Relaxed structures from a DFT study of N on O's site near the interface of SiO2 on Si(001)

They can include metastable forms and reference structures, such as a clean host or a free molecule. Learned potentials proposed many of the starting structures, and made any amorphous part.

A periodic cell (H6NO85Si166, charge +1), relaxed in r2SCAN:
258
Lattice="12.1738 0 0 0 12.1738 0 -0.3008 0.1299 29.8115" pbc="T T T"
N 5.958 2.693 0.102
Si 9.337 11.323 0.122
Si 4.649 5.747 0.442
Si 2.518 8.97 0.36
O 10.389 10.121 0.393
Si 2.441 0.844 0.562
Si 7.579 6.763 0.626
Si 11.787 7.691 0.553
Si 11.953 3.868 0.675
Si 7.114 10.565 0.652
Si 4.822 1.51 0.834
Si 9.593 3.303 0.935
O 9.929 0.299 1.078
Si 5.569 3.873 1.413
Si 2.361 10.928 1.715
Si 3.611 7.369 1.774
Si 10.922 9.446 1.825
Si 1.12 2.326 1.877
Si 0.027 5.861 1.889
O 4.309 2.816 1.986
Si 8.567 5.091 1.995
Si 7.269 8.627 1.974
Si 6.047 12.117 2.038
Si 9.682 1.406 2.257
Si 0.524 10.373 3.133
Si 2.965 2.902 3.207
Si 1.864 6.605 3.171
Si 5.389 7.991 3.231
Si 4.161 11.416 3.249
Si 6.841 4.283 3.318
Si 9.123 9.105 3.319
Si 7.81 0.671 3.429
Si 10.397 5.588 3.357
Si 11.621 1.742 3.456
Si 1.182 8.496 4.499
Si 3.587 1.115 4.608
Si 2.534 4.834 4.555
Si 6.053 6.133 4.569
Si 10.956 3.675 4.656
Si 9.738 7.343 4.737
Si 4.798 9.702 4.701
Si 8.486 10.948 4.663
Si -0.009 12.061 4.714
Si 7.256 2.475 4.756
Si 1.799 0.556 6.039
Si 5.387 1.819 6.008
Si 9.13 3.06 6.045
Si 0.654 4.255 5.951
Si 4.279 5.476 5.983
Si 7.866 6.699 6.001
Si 11.598 7.944 6.006
Si 2.951 9.09 5.987
Si 6.655 10.334 6.019
Si 10.302 11.536 6.045
Si 0.024 6.083 7.332
Si 9.717 1.218 7.382
Si 1.194 2.432 7.35
Si 4.824 3.649 7.37
Si 8.485 4.882 7.382
Si 3.611 7.285 7.356
Si 7.263 8.51 7.387
Si 10.934 9.728 7.406
Si 2.399 10.916 7.388
Si 6.041 12.173 7.368
Si 7.872 0.623 8.723
Si 11.538 1.848 8.729
Si 3.001 3.054 8.73
Si 6.654 4.252 8.736
Si 10.344 5.489 8.701
Si 1.805 6.681 8.738
Si 5.435 7.9 8.74
Si 4.219 11.55 8.736
Si 9.096 9.108 8.754
Si 0.569 10.368 8.763
Si 3.6 1.222 10.084
Si 7.272 2.442 10.104
Si 10.937 3.676 10.094
Si 2.411 4.867 10.113
Si 6.03 6.067 10.119
Si 9.7 7.269 10.108
Si 1.165 8.512 10.08
Si 4.829 9.734 10.094
Si 8.479 10.971 10.081
Si -0.035 12.214 10.106
Si 5.426 1.834 11.438
Si 2.987 9.114 11.428
Si 6.649 10.378 11.444
Si 10.295 11.613 11.445
Si 1.779 0.648 11.478
Si 9.099 3.09 11.457
Si 0.6 4.259 11.471
Si 4.21 5.475 11.513
Si 7.865 6.656 11.485
Si 11.521 7.9 11.453
Si 9.712 1.285 12.816
Si -0.002 6.08 12.818
Si 3.565 7.328 12.849
Si 7.227 8.529 12.768
Si 10.867 9.75 12.756
Si 2.363 10.94 12.754
Si 6.028 12.209 12.817
Si 1.211 2.471 12.894
Si 4.837 3.623 12.852
Si 8.479 4.85 12.912
Si 9.019 9.189 14.106
Si 0.53 10.313 14.084
Si 4.164 11.544 14.118
Si 7.857 0.743 14.155
Si 11.519 1.9 14.22
Si 10.38 5.496 14.195
Si 5.407 7.97 14.153
Si 3.071 3.01 14.29
Si 6.611 4.22 14.278
Si 1.768 6.683 14.257
Si 9.739 7.396 15.43
Si 8.39 11.057 15.427
Si -0.075 12.145 15.413
Si 6.003 6.161 15.488
Si 4.799 9.776 15.538
Si 3.602 1.092 15.616
Si 2.524 4.882 15.626
Si 1.074 8.536 15.561
Si 7.18 2.39 15.75
Si 10.94 3.705 15.664
Si 7.962 6.599 16.66
Si 10.3 11.434 16.711
Si 1.787 0.106 16.819
Si 2.855 9.356 16.814
Si 6.458 10.928 16.77
Si 8.902 3.556 16.928
Si 11.265 8.456 16.884
Si 5.551 1.053 16.975
Si 0.695 4.325 16.961
Si 4.336 5.579 17.024
O 8.309 5.072 17.142
O 10.756 9.956 17.247
O 2.346 10.824 17.319
O 0.423 5.779 17.645
H 4.834 4.358 17.728
H 10.053 0.153 17.875
O 7.862 7.637 17.914
O 1.267 0.76 18.219
O 1.024 3.343 18.223
O 3.098 8.436 18.16
O 6.899 10.169 18.171
O 11.332 7.838 18.393
O 9.206 3.12 18.481
Si 4.167 7.312 18.661
Si 7.05 8.692 18.826
Si 11.703 6.348 18.866
O 10.376 5.455 19.01
O 5.56 8.084 18.992
Si 1.57 2.087 19.078
Si 4.605 1.36 19.164
O 3.187 2.193 19.248
Si 9.66 4.159 19.653
O 4.332 12.02 19.732
O 5.64 2.141 20.139
O 3.711 6.719 20.122
O 0.375 6.374 20.221
O 7.872 8.854 20.205
O 0.765 1.978 20.485
O 8.412 4.684 20.513
H 2.091 11.048 20.466
O 10.741 3.415 20.562
O 6.074 5.763 20.861
Si 3.412 11.431 20.958
O 7.993 1.44 21.084
H 2.281 8.078 21.172
O 10.585 0.878 21.257
Si 11.528 2.204 21.254
O 8.775 11.131 21.287
Si 4.68 6.387 21.399
Si 6.54 2.019 21.476
Si 7.251 4.929 21.588
Si 8.099 9.692 21.572
O 4.118 10.148 21.645
Si 0.464 6.938 21.727
Si 9.096 0.461 21.755
O 1.607 8.072 21.858
O 3.273 0.446 22.059
O 6.7 3.497 22.111
O 11.219 7.56 22.175
O 4.99 7.754 22.194
O 6.65 9.871 22.248
O 3.961 5.27 22.316
Si 5.166 9.322 22.543
O 5.807 1.058 22.567
O 9.064 8.926 22.6
O 0.764 5.646 22.656
O 11.764 2.656 22.796
O 7.715 5.78 22.89
Si 4.276 1.153 23.107
O 3.891 2.714 23.178
O 9.949 4.586 23.29
Si 10.281 8.175 23.325
O 8.935 0.656 23.364
Si 3.861 4.264 23.578
Si 10.995 3.529 23.924
Si 8.887 5.59 23.993
O 4.933 9.542 24.14
Si 1.065 5.317 24.198
O 2.453 4.525 24.317
O 9.631 7.005 24.265
O 11.176 9.148 24.275
O 4.143 0.377 24.529
O 5.041 4.595 24.65
O 11.023 0.213 24.779
Si 9.645 1.049 24.756
O -0.082 4.334 24.797
O 10.089 2.592 24.871
O 1.531 12.112 24.9
O 1.094 6.699 25.026
O 4.814 7.172 25.055
O 8.322 4.959 25.38
Si 5.404 8.638 25.399
Si 2.98 0.141 25.618
O 7.026 8.696 25.599
Si 0.13 12.191 25.721
Si 4.933 5.743 25.785
Si 11.124 9.431 25.877
O 8.655 0.78 26.001
O 9.542 9.662 26.152
O -0.179 10.724 26.378
O 2.933 1.496 26.525
Si 1.038 7.405 26.474
O 2.176 8.556 26.515
O 11.77 8.14 26.649
Si 8.021 9.44 26.648
O 3.151 11.073 26.641
O 0.324 1.326 26.712
O 3.644 5.399 26.684
O 6.25 5.9 26.696
Si 7.638 5.095 26.843
O 4.743 9.089 26.811
O 7.335 10.89 26.95
Si 3.242 9.557 27.192
Si 8.008 0.144 27.325
Si 1.666 1.976 27.412
O 7.13 3.708 27.528
O 1.833 3.593 27.621
O 1.327 6.23 27.583
Si 2.49 5.093 27.754
O 8.689 5.917 27.776
O 8.184 8.55 27.992
O 6.938 1.156 28.056
O 9.175 11.974 28.404
Si 7.002 2.643 28.749
Si 8.801 7.24 28.734
O 1.681 1.196 28.832
O 3.025 9.489 28.803
H -0.135 4.188 29.068
O 3.238 5.293 29.191
O 10.355 7.457 29.211
H 6.004 10.443 29.243
O 8.434 2.809 29.486
O 5.801 6.495 29.718
O 0.732 8.473 29.766

A periodic cell (H6NO85Si166, charge +1), relaxed in r2SCAN:
258
Lattice="12.1738 0 0 0 12.1738 0 -0.3008 0.1299 29.8115" pbc="T T T"
O 1.046 8.262 0.018
O 3.928 1.426 0.073
Si 9.345 11.335 0.129
Si 5.401 2.152 0.27
Si 4.648 5.409 0.379
Si 2.566 8.833 0.386
O 10.347 10.101 0.432
Si 2.39 0.914 0.461
Si 7.497 6.712 0.646
Si 11.766 7.663 0.605
Si 11.882 3.893 0.686
Si 7.077 10.753 0.68
N 5.09 3.781 0.845
Si 9.489 3.288 0.912
O 9.956 0.322 1.068
Si 2.426 10.949 1.642
Si 3.643 7.118 1.816
Si 6.102 0.381 1.94
Si 1.154 2.411 1.874
Si 7.202 8.688 1.923
Si 10.92 9.452 1.852
Si 8.413 5.028 2.039
Si 12.112 5.847 1.968
Si 9.714 1.428 2.257
Si 4.905 3.631 2.545
Si 0.559 10.424 3.097
Si 4.218 11.628 3.133
Si 1.804 6.593 3.234
Si 5.365 7.994 3.234
Si 9.074 9.12 3.307
Si 2.843 3.079 3.406
Si 10.271 5.567 3.395
Si 7.849 0.748 3.465
Si 11.649 1.801 3.452
Si 6.8 4.333 3.596
Si 1.169 8.55 4.493
Si 3.558 1.186 4.643
Si 4.79 9.826 4.595
Si 10.919 3.692 4.703
Si 6.025 6.243 4.73
Si 8.468 10.98 4.662
Si -0.005 12.1 4.699
Si 2.382 4.935 4.774
Si 9.682 7.373 4.751
Si 7.292 2.472 4.913
Si 2.959 9.179 5.945
Si 11.566 7.988 5.998
Si 6.625 10.376 6.004
Si 10.297 11.571 6.035
Si 1.778 0.596 6.064
Si 5.36 1.848 6.067
Si 0.539 4.316 6.086
Si 4.227 5.543 6.082
Si 7.865 6.768 6.103
Si 9.153 3.086 6.152
Si 9.723 1.218 7.434
Si 1.159 2.458 7.399
Si 4.802 3.691 7.421
Si -0.048 6.166 7.404
Si 3.585 7.389 7.387
Si 7.235 8.589 7.433
Si 10.912 9.768 7.41
Si 2.38 10.953 7.402
Si 6.014 12.19 7.398
Si 8.475 4.926 7.451
Si 7.853 0.644 8.749
Si 11.527 1.861 8.787
Si 2.975 3.088 8.764
Si 6.634 4.289 8.782
Si 10.308 5.549 8.781
Si 1.776 6.75 8.762
Si 5.413 7.956 8.779
Si 9.08 9.165 8.784
Si 0.549 10.397 8.775
Si 4.194 11.576 8.763
Si -0.045 0.054 10.146
Si 3.583 1.251 10.109
Si 7.258 2.467 10.129
Si 10.922 3.708 10.13
Si 2.391 4.917 10.126
Si 6.007 6.111 10.149
Si 1.138 8.559 10.117
Si 4.805 9.775 10.137
Si 8.463 11.009 10.121
Si 9.661 7.329 10.159
Si 1.771 0.669 11.506
Si 5.413 1.856 11.459
Si 9.082 3.117 11.484
Si 0.59 4.293 11.492
Si 4.189 5.509 11.535
Si 7.834 6.697 11.525
Si 11.497 7.941 11.487
Si 2.965 9.148 11.462
Si 6.632 10.409 11.478
Si 10.282 11.639 11.479
Si 6.014 0.063 12.845
Si 9.697 1.312 12.84
Si -0.018 6.112 12.835
Si 7.202 8.563 12.807
Si 10.847 9.781 12.793
Si 2.352 10.969 12.791
Si 1.204 2.497 12.909
Si 4.823 3.649 12.863
Si 8.46 4.878 12.933
Si 3.545 7.358 12.874
Si 9.002 9.213 14.14
Si 0.516 10.338 14.112
Si 4.157 11.564 14.149
Si 7.845 0.763 14.179
Si 11.511 1.919 14.229
Si 10.368 5.52 14.206
Si 5.386 7.993 14.184
Si 3.065 3.026 14.303
Si 6.594 4.237 14.293
Si 1.751 6.708 14.276
Si 9.731 7.413 15.448
Si -0.089 12.169 15.433
Si 5.986 6.173 15.502
Si 8.378 11.081 15.457
Si 3.599 1.114 15.641
Si 2.515 4.899 15.626
Si 1.061 8.559 15.582
Si 4.785 9.797 15.571
Si 10.931 3.72 15.661
Si 7.164 2.407 15.768
Si 7.952 6.603 16.662
Si 10.29 11.46 16.738
Si 1.78 0.124 16.827
Si 2.838 9.374 16.841
Si 6.448 10.945 16.798
Si 8.898 3.567 16.922
Si 0.686 4.337 16.95
Si 11.253 8.48 16.903
Si 5.546 1.067 17.008
Si 4.318 5.586 17.032
O 8.302 5.08 17.151
O 10.744 9.978 17.268
O 2.33 10.843 17.343
O 0.393 5.804 17.595
H 4.812 4.365 17.739
H 10.047 0.176 17.905
O 7.85 7.648 17.908
O 1.256 0.791 18.217
O 1.028 3.379 18.23
O 3.076 8.444 18.182
O 6.89 10.18 18.195
O 11.333 7.86 18.41
O 9.232 3.121 18.464
Si 4.149 7.315 18.666
Si 11.71 6.361 18.846
Si 7.035 8.691 18.825
O 10.379 5.476 19.009
O 5.544 8.086 18.981
Si 1.576 2.115 19.073
Si 4.599 1.363 19.198
O 3.19 2.21 19.246
Si 9.678 4.164 19.635
O 4.317 12.029 19.774
O 3.715 6.712 20.13
O 5.613 2.146 20.19
O 0.436 6.356 20.166
O 7.852 8.819 20.207
O 0.788 1.989 20.483
O 10.771 3.432 20.538
O 8.419 4.662 20.489
H 2.113 11.011 20.534
O 6.074 5.715 20.823
O 7.987 1.437 21.046
Si 3.441 11.389 21.007
O 10.588 0.88 21.16
Si 11.536 2.202 21.219
H 2.352 8.017 21.153
O 8.763 11.124 21.184
Si 4.697 6.352 21.387
Si 6.549 2.011 21.5
Si 8.12 9.686 21.545
Si 7.264 4.914 21.566
O 4.178 10.088 21.63
Si 9.107 0.445 21.664
Si 0.515 6.907 21.677
O 1.681 8.011 21.843
O 6.734 3.49 22.13
O 11.273 7.562 22.088
O 3.324 0.344 22.167
O 5.05 7.703 22.191
O 3.979 5.231 22.302
O 6.698 9.843 22.284
O 9.141 8.96 22.544
Si 5.214 9.27 22.549
O 5.85 1.046 22.611
O 0.762 5.598 22.6
O 11.761 2.628 22.766
O 7.739 5.803 22.838
Si 4.322 1.111 23.174
O 3.891 2.663 23.157
Si 10.349 8.179 23.246
O 8.983 0.6 23.276
O 9.944 4.548 23.252
Si 3.867 4.213 23.552
Si 10.992 3.498 23.894
Si 8.921 5.608 23.927
Si 1.069 5.283 24.144
O 4.963 9.462 24.149
O 9.702 7.003 24.174
O 11.252 9.133 24.205
O 2.45 4.481 24.275
O 11.197 0.198 24.52
O 4.223 0.406 24.639
Si 9.774 0.955 24.63
O 5.053 4.509 24.628
O 10.101 2.523 24.823
O -0.089 4.321 24.758
O 1.121 6.685 24.939
O 1.653 12.002 24.922
O 4.83 7.069 25.047
O 8.363 5.031 25.333
Si 5.433 8.529 25.389
O 7.057 8.536 25.563
Si 0.188 12.148 25.601
Si 3.056 12.252 25.709
Si 4.94 5.641 25.778
Si 11.157 9.388 25.808
O 8.906 0.511 25.903
O 9.569 9.505 26.079
O -0.226 10.729 26.301
Si 1.072 7.374 26.397
O 2.228 8.505 26.47
O 0.301 1.311 26.556
O 3.633 5.285 26.643
O 11.82 8.123 26.594
Si 8.062 9.282 26.599
O 2.911 1.387 26.67
O 6.24 5.766 26.724
O 3.254 10.99 26.703
Si 7.68 5.039 26.793
O 4.8 8.97 26.818
O 7.416 10.743 26.881
Si 3.305 9.454 27.206
Si 8.167 12.136 27.208
O 7.281 3.554 27.316
Si 1.566 1.924 27.404
O 1.301 6.177 27.483
O 1.764 3.543 27.571
Si 2.44 5.031 27.683
O 7.081 1.015 27.796
O 8.685 5.813 27.814
O 8.2 8.432 27.966
O 9.252 11.87 28.384
Si 7.041 2.474 28.502
O 1.327 1.208 28.846
Si 8.782 7.145 28.768
O 3.06 9.316 28.809
H -0.184 4.28 29.095
O 3.155 5.301 29.116
O 10.326 7.4 29.27
H 5.985 10.654 29.252
O 8.298 2.733 29.501
O 5.748 6.299 29.777

A periodic cell (H6NO85Si166, net moment 1 μB), relaxed in r2SCAN:
258
Lattice="12.1738 0 0 0 12.1738 0 -0.3008 0.1299 29.8115" pbc="T T T"
O 0.956 8.305 -0.001
O 5.925 6.174 0.101
Si 9.342 11.195 0.124
Si 2.437 8.945 0.407
Si 5.646 2.477 0.458
O 10.442 10.064 0.478
Si 4.454 5.644 0.634
Si 7.465 6.573 0.629
Si 11.721 7.662 0.643
O 5.656 0.897 0.74
Si 7.139 10.401 0.656
Si 2.146 0.866 0.78
Si 9.615 3.242 0.833
Si 11.923 3.906 0.76
O 9.831 0.229 1.067
Si 2.255 10.909 1.751
Si 3.485 7.372 1.858
Si 10.891 9.403 1.936
Si 0.99 2.404 2.038
Si 8.395 4.892 1.961
Si 12.086 5.86 2.003
Si 7.231 8.476 1.973
Si 6.061 12.006 1.955
Si 4.714 3.81 2.059
Si 9.582 1.373 2.206
Si 0.462 10.36 3.221
Si 4.109 11.475 3.187
Si 2.863 3.074 3.312
Si 1.743 6.623 3.283
Si 5.318 7.974 3.262
Si 7.725 0.652 3.422
Si 6.617 4.254 3.371
Si 10.198 5.522 3.366
Si 9.034 9.062 3.354
Si 11.459 1.761 3.512
Si 3.522 1.173 4.569
Si 5.967 6.134 4.645
Si 1.092 8.506 4.591
Si 10.815 3.676 4.723
Si 2.346 4.877 4.724
Si 4.733 9.748 4.672
Si 8.408 10.937 4.671
Si 12.078 12.083 4.747
Si 7.152 2.455 4.775
Si 9.633 7.303 4.769
Si 1.745 0.585 6.025
Si 5.297 1.807 6.03
Si 4.177 5.49 6.048
Si 11.49 7.924 6.05
Si 2.904 9.114 6.005
Si 6.574 10.341 6.032
Si 9.005 3.054 6.089
Si 0.491 4.28 6.051
Si 7.774 6.704 6.063
Si 10.219 11.526 6.065
Si 9.632 1.209 7.404
Si 1.113 2.431 7.375
Si 4.746 3.646 7.396
Si 8.39 4.879 7.431
Si 12.079 6.098 7.415
Si 3.544 7.313 7.397
Si 7.182 8.528 7.42
Si 10.845 9.723 7.431
Si 2.332 10.941 7.389
Si 5.961 12.171 7.389
Si 7.795 0.616 8.747
Si 11.463 1.834 8.747
Si 2.925 3.054 8.75
Si 6.567 4.249 8.775
Si 10.242 5.49 8.761
Si 1.73 6.695 8.767
Si 5.365 7.911 8.779
Si 9.015 9.114 8.788
Si 0.503 10.369 8.763
Si 4.146 11.552 8.756
Si 3.538 1.225 10.1
Si 7.21 2.437 10.126
Si 10.874 3.667 10.118
Si 2.35 4.873 10.129
Si 5.963 6.071 10.149
Si 9.617 7.278 10.148
Si 1.104 8.528 10.101
Si 4.762 9.744 10.123
Si 8.411 10.973 10.109
Si -0.099 12.205 10.12
Si 1.723 0.64 11.487
Si 5.369 1.827 11.454
Si 9.042 3.081 11.477
Si 0.544 4.254 11.485
Si 4.147 5.476 11.535
Si 7.795 6.656 11.52
Si 11.461 7.907 11.466
Si 2.928 9.12 11.453
Si 6.587 10.375 11.469
Si 10.237 11.604 11.462
Si 9.667 1.278 12.828
Si -0.048 6.086 12.819
Si 7.17 8.53 12.797
Si 10.816 9.749 12.777
Si 2.314 10.946 12.778
Si 5.977 12.205 12.833
Si 1.172 2.463 12.901
Si 4.794 3.62 12.86
Si 8.433 4.845 12.929
Si 3.516 7.332 12.866
Si 8.973 9.18 14.126
Si 0.483 10.313 14.102
Si 4.125 11.538 14.141
Si 7.814 0.732 14.159
Si 11.484 1.885 14.22
Si 10.344 5.498 14.196
Si 5.359 7.962 14.18
Si 3.039 2.994 14.294
Si 6.567 4.211 14.289
Si 1.721 6.683 14.261
Si 9.707 7.388 15.446
Si 8.359 11.055 15.435
Si -0.108 12.143 15.438
Si 5.974 6.15 15.506
Si 3.588 1.09 15.64
Si 10.929 3.701 15.641
Si 2.504 4.879 15.605
Si 1.038 8.534 15.568
Si 4.762 9.771 15.56
Si 7.148 2.378 15.748
Si 7.94 6.574 16.676
Si 10.264 11.429 16.731
Si 1.775 0.097 16.823
Si 2.818 9.343 16.828
Si 6.435 10.92 16.778
Si 8.895 3.536 16.878
Si 0.693 4.313 16.938
Si 11.236 8.454 16.893
Si 5.542 1.044 17.006
Si 4.302 5.56 17.027
O 8.294 5.044 17.145
O 10.712 9.947 17.265
O 2.313 10.811 17.337
O 0.415 5.779 17.594
H 4.788 4.336 17.733
H 10.011 0.139 17.9
O 7.844 7.601 17.943
O 1.285 0.768 18.222
O 1.073 3.354 18.208
O 3.055 8.41 18.169
O 6.898 10.153 18.167
O 9.266 3.068 18.404
O 11.336 7.833 18.399
Si 4.144 7.297 18.655
Si 11.726 6.339 18.839
Si 7.028 8.678 18.825
O 10.398 5.445 18.982
O 5.528 8.09 18.962
Si 1.617 2.096 19.065
Si 4.65 1.355 19.221
O 3.23 2.187 19.264
Si 9.687 4.122 19.572
O 4.386 12.024 19.813
O 3.718 6.718 20.136
O 5.681 2.145 20.197
O 0.447 6.345 20.163
O 7.827 8.846 20.216
O 8.386 4.608 20.364
O 0.818 1.984 20.468
O 10.771 3.396 20.485
H 2.198 10.989 20.586
O 6.069 5.744 20.742
H 2.522 7.909 21.043
O 8.636 11.226 21.099
Si 3.521 11.387 21.057
O 10.625 0.862 21.157
O 8.072 1.575 21.166
Si 11.561 2.196 21.191
Si 4.716 6.357 21.386
Si 6.59 2.094 21.538
Si 7.288 4.97 21.465
Si 8.137 9.747 21.526
Si 0.613 6.991 21.632
Si 9.136 0.469 21.681
O 1.839 8.034 21.712
O 4.283 10.112 21.695
O 11.449 7.803 22.008
O 6.728 3.597 22.127
O 3.393 0.358 22.198
O 5.079 7.694 22.206
O 4.031 5.233 22.317
O 9.307 9.159 22.446
O 6.777 9.782 22.388
O 0.792 5.724 22.622
O 7.856 5.955 22.618
Si 5.274 9.245 22.619
O 5.899 1.133 22.653
O 11.798 2.681 22.715
O 10.011 4.642 23.114
Si 4.366 1.149 23.21
O 3.88 2.684 23.185
Si 10.491 8.36 23.165
O 9.112 0.482 23.302
Si 3.88 4.236 23.587
Si 9.021 5.769 23.726
Si 11 3.568 23.811
O 9.837 7.129 23.987
Si 1.082 5.35 24.158
O 11.333 9.259 24.223
O 4.994 9.405 24.215
O 2.459 4.538 24.284
O 11.382 0.378 24.568
Si 9.89 0.989 24.622
O 4.298 0.431 24.667
O 10.058 2.596 24.69
O -0.098 4.377 24.711
O 5.049 4.487 24.682
O 1.156 6.72 24.996
O 1.739 12.039 25.023
O 8.4 5.312 25.121
O 4.91 7.023 25.161
Si 5.466 8.501 25.482
O 7.089 8.528 25.649
Si 0.28 12.203 25.707
Si 3.157 0.125 25.773
Si 11.195 9.432 25.838
O 9.126 0.496 25.933
Si 5.009 5.58 25.876
O 9.601 9.476 26.094
O -0.222 10.787 26.347
Si 1.125 7.416 26.451
O 2.262 8.57 26.492
Si 7.884 5.123 26.624
O 11.867 8.166 26.614
Si 8.09 9.338 26.64
O 3.038 1.455 26.704
O 0.431 1.28 26.77
O 3.716 5.289 26.78
O 6.345 5.604 26.763
O 7.458 10.825 26.8
O 3.36 11.036 26.762
O 7.918 3.555 26.942
O 4.82 8.963 26.9
Si 8.278 12.169 27.195
Si 3.334 9.5 27.267
Si 1.729 1.956 27.52
O 1.39 6.235 27.547
O 1.815 3.582 27.625
O 8.799 6.004 27.639
O 7.305 1.153 27.732
Si 2.5 5.059 27.8
O 8.196 8.573 28.065
Si 7.504 2.692 28.253
O 9.287 11.734 28.389
Si 8.743 7.196 28.752
O 3.001 9.393 28.855
O 1.723 1.282 28.992
N 6.177 3.27 29.079
O 8.845 2.786 29.191
H -0.098 4.219 29.17
H 6.006 10.354 29.248
O 3.124 5.244 29.283
O 10.262 7.424 29.333
